First-principles data

Within r²SCAN+rVV10, intermetallic La₁₂PdAuIn₄ (space group P6̄2m, hexagonal) is found to have a density of states N(E) averaged over approximately E_F ± 0.4 eV of 1.128 states/eV per atom. cadmium gold fluoride (CdAuF₅) (space group P1̄, triclinic) was studied in HSE06 hybrid DFT, where its electron effective mass equals 1.74 mₑ. Within DFT (PBEsol), intermetallic ZnNi₅ (space group P6̄2m, hexagonal) is found to have a total magnetic moment per atom of 0.32 Bohr magnetons per atom. Within DFT (PBEsol), intermetallic TiRu₅Al₄ (space group P4/mmm, tetragonal) is found to have a formation energy from the elements of -0.67 eV per atom. intermetallic Ti₂Co₇ (space group Fmmm, orthorhombic) was studied in DFT-LDA (remark: doubtful: it includes the strain energy of another functional's geometry), where its formation energy from the elements equals -0.22 eV per atom. Tl₃ClBr₂ (space group P3̄m1, trigonal) was studied in DFT-LDA (remark: doubtful), where its reciprocal of the direction-averaged inverse hole effective mass equals 0.321 mₑ. Within DD-RSH-CAM, Rb₂Cu₂STe (space group Amm2, orthorhombic) (+3% uniaxial deformation along [010]) is found to have a computed min. direct gap of 3.571 eV. TaNb₃AsP₃ (space group Cm, monoclinic) (at 10 gigapascals) was studied in r2SCAN meta-GGA, where its unit-cell edge length a equals 11.74 Å, its unit-cell edge length b equals 3.309 Å, its unit-cell parameter c equals 6.668 Å, its density ρ equals 8.386 g cm⁻³, its avg. NN distance r_NN equals 2.506 Å and its minimum distance from As to its nearest neighbors equals 2.562 Å. Within DFT (PBEsol), gamma-ZrH (space group P42/mmc) (+1.6% biaxial strain in the (001) plane, other dimensions held) (remark: without LO-TO splitting) is found to have a top zone-centre optical mode of 1295 cm-1. Within DFT-LDA, intermetallic NbRu₂Zn (space group Fm3̄m, cubic) is found to have a density of states N(E) averaged over approximately E_F ± 0.2 eV of 0.896 states/eV per atom and a ⟨v_F⟩ of 3.495 10⁵ m/s. Within r2SCAN meta-GGA, Ti4SnC2Se (space group P-6m2) (at 20 GPa) is found to have a relative change in volume ΔV/V_0 of -9.821 %. Within DFT-LDA, orthorhombic AgCNS (remark: doubtful: it includes the strain energy of another functional's geometry) is found to have a formation energy from the elements of 0.26 eV per atom. When AgCNS (C2/c) is measured, the formation enthalpy is 21 kcal/mol.